Computed values

DFT-r2SCAN run on CaCu₇O₁₂ (space group Im3̄, #204) finished: first-neighbor distance r(Cu–O) = 1.84 Å, first-neighbor distance r(Ca–O) = 2.57 Å
DFT-r2SCAN run on SrMg4Ga4 (space group P42/nmc) finished: shortest Ga–Ga bond length = 2.48 Å, first-neighbor distance r(Mg–Ga) = 2.73 Å, first-neighbor distance r(Sr–Ga) = 3.62 Å
DFT-r2SCAN run on TiGaAl (space group I4₁/amd, #141) finished: shortest Al–Al bond length = 2.67 Å, first-neighbor distance r(Ti–Ga) = 2.69 Å
DFT-r2SCAN run on YSc2Zn2 (space group P4/mbm) finished: shortest Zn–Zn bond length = 2.79 Å, first-neighbor distance r(Sc–Zn) = 2.87 Å, first-neighbor distance r(Y–Zn) = 3.10 Å
DFT-r2SCAN run on HfZrCoNi (space group F4̄3m, #216) finished: first-neighbor distance r(Hf–Co) = 2.76 Å, first-neighbor distance r(Zr–Co) = 2.76 Å, first-neighbor distance r(Zr–Ni) = 2.76 Å
DFT-r2SCAN run on Nb₆RuAl (space group Pm3̄, #200) finished: shortest Nb–Nb bond length = 2.53 Å, first-neighbor distance r(Nb–Ru) = 2.87 Å, first-neighbor distance r(Nb–Al) = 2.89 Å
DFT-r2SCAN run on La5AlSi2O13 (space group Pm) finished: first-neighbor distance r(Si–O) = 1.62 Å, first-neighbor distance r(Al–O) = 1.74 Å, first-neighbor distance r(La–O) = 2.31 Å
DFT-r2SCAN run on CeNi3 (space group P63/mmc) finished: shortest Ni–Ni bond length = 2.43 Å, first-neighbor distance r(Ce–Ni) = 2.82 Å
r2SCAN+U run on FePaTcO₆ (space group P3̄1c, #163) finished: first-neighbor distance r(Tc–O) = 2.01 Å, first-neighbor distance r(Fe–O) = 2.08 Å, first-neighbor distance r(Pa–O) = 2.18 Å
DFT-r2SCAN run on TiV₁₄Mo (space group Cmmm, #65) finished: shortest V–V bond length = 2.56 Å, first-neighbor distance r(Ti–V) = 2.62 Å, first-neighbor distance r(V–Mo) = 2.62 Å
r2SCAN+rVV10 run on Rb6Au2OF (space group R-3m) finished: first-neighbor distance r(Rb–O) = 2.65 Å, first-neighbor distance r(Rb–F) = 2.73 Å, first-neighbor distance r(Rb–Au) = 3.80 Å
DFT-r2SCAN run on AgCrHfS₄ (space group P2/m, #10) finished: first-neighbor distance r(Cr–S) = 2.46 Å, first-neighbor distance r(Hf–S) = 2.53 Å, first-neighbor distance r(Ag–S) = 2.66 Å
DFT-r2SCAN run on FePd₃ (space group R3̄m, #166) finished: first-neighbor distance r(Fe–Pd) = 2.60 Å, shortest Pd–Pd bond length = 2.76 Å
DFT-r2SCAN run on Cr₃CoAs₄ (space group P2/m, #10) finished: first-neighbor distance r(Co–As) = 2.46 Å, first-neighbor distance r(Cr–As) = 2.51 Å
DFT-r2SCAN run on Ag3Cu2PuO6 (space group C2/m) finished: first-neighbor distance r(Cu–O) = 1.97 Å, first-neighbor distance r(Ag–O) = 2.05 Å, first-neighbor distance r(Pu–O) = 2.08 Å
r2SCAN+rVV10 run on C₆H₄Ag₂N₂O₅ (space group P2₁/c, #14) finished: first-neighbor distance r(O–H) = 0.97 Å, first-neighbor distance r(C–H) = 1.08 Å, first-neighbor distance r(C–O) = 1.25 Å, first-neighbor distance r(C–N) = 1.33 Å, first-neighbor distance r(Ag–N) = 2.23 Å, first-neighbor distance r(Ag–O) = 2.26 Å
DFT-r2SCAN run on V₆Mn₅Si (space group Immm, #71) finished: first-neighbor distance r(V–Mn) = 2.57 Å, first-neighbor distance r(V–Si) = 2.60 Å
r2SCAN+rVV10 run on Np₂AuSb₄ (space group P4̄m2, #115) finished: first-neighbor distance r(Au–Sb) = 2.72 Å, shortest Sb–Sb bond length = 3.11 Å, first-neighbor distance r(Np–Sb) = 3.20 Å
DFT-r2SCAN run on Hf2Nb2Al3 (space group P6/mmm) finished: shortest Nb–Nb bond length = 2.42 Å, shortest Al–Al bond length = 2.63 Å, first-neighbor distance r(Hf–Al) = 3.01 Å
DFT-r2SCAN run on InGaS₂ (space group I4/mcm, #140) finished: first-neighbor distance r(Ga–S) = 2.28 Å, shortest In–In bond length = 2.95 Å
r2SCAN+U run on CaMn(SeO₄)₂ (space group R3̄, #148) finished: first-neighbor distance r(Se–O) = 1.64 Å, first-neighbor distance r(Mn–O) = 2.20 Å, first-neighbor distance r(Ca–O) = 2.76 Å
r2SCAN+rVV10 run on Ag₂HgI₄ (space group P4̄2m, #111) finished: first-neighbor distance r(Ag–I) = 2.82 Å, first-neighbor distance r(Hg–I) = 2.83 Å
r2SCAN+U run on Na2ZnMnO4 (space group P2/m) finished: first-neighbor distance r(Mn–O) = 1.92 Å, first-neighbor distance r(Zn–O) = 2.07 Å, first-neighbor distance r(Na–O) = 2.27 Å
r2SCAN+rVV10 run on KLiOsBr₆ (space group P3̄1c, #163) finished: first-neighbor distance r(Os–Br) = 2.49 Å, first-neighbor distance r(Li–Br) = 2.67 Å, first-neighbor distance r(K–Br) = 3.21 Å